DFT results

crystal  space group  system  theory  remark  result
amorphous oxide with a metal composition of In:Ga:Zn = 2:2:1  -  O atom (neighbours Ga at 1.92 Å (which has 5 O), In at 2.05 Å (5 O), In at 2.12 Å (6 O)), defect-free, melt-quenched sample 4, broadened by 1 eV, energy scale aligned to the experimental peak of ZnO  LAK with a full core hole on r2SCAN geometries  such values missed their lab check; a learned potential made the glass  O K-edge absorption threshold (taken at a cross-section of 0.25 Mb) 531.51 eV; O K-edge absorption centroid position in the 528–548 eV window 538.63 eV; O K-edge NEXAFS peak position (1st of 4) 533.9 eV; O K-edge NEXAFS peak energy (2nd peak out of 4) 539.9 eV; oxygen K-edge NEXAFS peak position (3rd peak out of 4) 541.6 eV; O K-edge XAS peak position (4th of 4 peaks) 545.8 eV
a-InGaZnO4 (cooling rate 270 K/ps)  -  In atom (bonded to 6 O at 2.08 to 2.40 Å), quenched sample no. 8, free of defects  LAK on r2SCAN geometries  such values missed their lab check, which had only other elements; a learned potential made the glass  ¹¹⁵In NMR quadrupolar coupling parameter C_Q 160 MHz
RP-type layered perovskite Sr3Hf2O7  -  fully relaxed, space group Cmc2_1, axes of the ideal Ruddlesden-Popper cell with a ≤ b  PBEsol  not checked against measurements  average bond angle at the anions bridging octahedra 158.2 degrees
(Sr, Hf)-codoped w-GaN with Sr on 12.5% and Hf on 12.5% of cation sites  -  cell and ions relaxed to zero stress, single Ga36Sr6Hf6N48 SQS cell  r2SCAN  not checked against measurements  ε11^S (static, ⊥ c) 11.53; static dielectric tensor component ε33 at fixed strain 13.00
fluorine substituting for oxygen in amorphous indium gallium oxide with In:Ga = 1:1  -  O site whose first shell was Ga (1.89, 1.92, 2.20 Å) and In (2.16 Å), electron chemical potential at the CBM, atomic chemical potentials set by ½F2 and ½O2  DD-PBE0  a learned potential made the glass; not checked against measurements; one site in one model  defect formation energy, q = +1 -0.51 eV
amorphous SiO2 with 4.1 OH per 100 Å² of surface  -  reaction [CHO2]* + Mo(CO)6 → [CHO2]Mo(CO)5* + CO at a full inhibitor layer of HCOOH (bound by HCOOH + OH* → CHO2* + H2O; 4.1 per nm²), less one molecule per cell,, supercell area 1.45 nm², p_gas = 10 Pa  transition-state theory on HSE06-D3(BJ)//r2SCAN+rVV10  not checked against measurements; from a constrained structure, not a true saddle; one patch of a glass that a learned potential made; the slab has a lower form; with estimated vibrations  Arrhenius activation energy of the reaction from the adsorbed state at 250 °C 1.46 eV; log10 of the rate constant from the adsorbed state in s⁻¹ at 250 °C -1.1; common logarithm of the rate coefficient for the reverse process (per second) at 250 °C 6.5; log10 of the reaction probability at 250 °C -11.0
acidic hydrolysis of the Si-Si bond of Si(SiH3)2(OH)-SiH3 (Si cluster model) by H3O⁺(aq)  -  extra explicit H2O: 3, etchant: 1 mol/L, pathway: direct, no adduct  DLPNO-CCSD(T)/CBS//B3LYP-D4 plus ωB97M-V/SMD solvation  this method missed its lab check; the change with temperature is unreliable; probably too high, as the hydronium must stay beside the bond  log10 k (Eyring, per bond, k in s⁻¹, 80 °C, 1 M etchant) -15.0; log10 k (Eyring, per bond, k in s⁻¹, 160 °C, 1 M etchant) -11.9
loss of one H atom from adsorbed CH3OH to the Al/Ni-terminated NiAl(110) surface, leaving CH3O* and H*  -  -  r2SCAN+rVV10//rev-vdW-DF2  the same calculation in rev-vdW-DF2 missed its lab check  Ea from the adsorbed reactant 0.58 eV; ETS relative to the gas-phase reactant -0.24 eV
a free-standing (011) film of 10 cation layers cut from polar orthorhombic (Pca21) HfO2  -  polar axis c, bare  r2SCAN on r2SCAN+rVV10 geometries  not checked against measurements; includes the effect of the field from its faces' net charge; it may have no barrier to the lower form; only metastable  surface excess energy per unit area relative to the parent crystal, averaged over both sides 1.983 J/m²; energy difference E − Em (m: bulk monoclinic P21/c phase) 521.4 meV per cation
BH3 on the bare tungsten (110) surface  -  undissociated, 0.88 molecules/nm²  r2SCAN+rVV10  -  E_def,surf 0.11 eV; adsorbate distortion energy 1.07 eV; ΔE_int of the deformed adsorbate and slab -4.62 eV; adsorption energy contribution from nonlocal vdW correlation -0.21 eV; change in zero-point energy upon adsorption 0.06 eV; maximum adsorbate vibrational wavenumber (harmonic approximation) 2080 cm⁻¹
the reaction MoO2Br2* + Si* → MoO2Br* + SiBr* on Si-terminated hexagonal MoSi2(10-11)  -  -  RPBE//rev-vdW-DF2  -  activation energy relative to the separately adsorbed reactants 0.90 eV
β-Si3N4(0001) with 6.0 NH2 and 6.0 NH per nm²  -  reaction N-SiH2(NEt2)* + NH2 → N-SiH(NEt2)* + NH3 (hydrogen abstraction by a radical; following N-H* + SiH2(NEt2)2 → N-SiH2(NEt2)* + HNEt2; the grafted Si is bonded to one NH of the surface), 1.50 nm² cell  HSE06-D3(BJ)//r2SCAN+rVV10 with a ωB97M-V cluster correction  not checked against measurements  intrinsic activation energy (adsorbed state to transition state) 0.16 eV; saddle-point energy relative to the reactant asymptote -0.07 eV; activation barrier for the reverse reaction, starting from the adsorbed products 1.00 eV; overall kinetic barrier (largest E_later − E_earlier over all pairs of states, counting desorption) 0.29 eV
loss of one H atom from adsorbed CHCHC to the surface, forming CHCC* and H*, on Al-terminated Al3Ta(110)  -  -  r2SCAN+rVV10//rev-vdW-DF2  the same calculation in rev-vdW-DF2 missed its lab check  Ea from the adsorbed reactant 1.68 eV
bulk crystalline AlF3  R-3c  etch reaction AlF3(s) + 3 HCl(g) → AlCl3(g) + 3 HF(g)  RPBE//r2SCAN+rVV10  only r2SCAN+rVV10 has a lab check's verdict  total reaction energy per atom removed 2.43 eV
the aqueous reaction H2O + Zr(OH)3(OSi(OH)3) → Si(OH)4 + Zr(OH)4  -  undissociated molecules at 1 mol/L in pure water, no explicit solvent  DLPNO-CCSD(T)/CBS//B3LYP-D4 plus ωB97M-V/SMD solvation  checked against only a few measurements  ΔG of reaction (25 °C) 15.8 kJ/mol
Hf2P  Pnnm, No. 58  -  rev-vdW-DF2  -  volume 18.3 Å^3/atom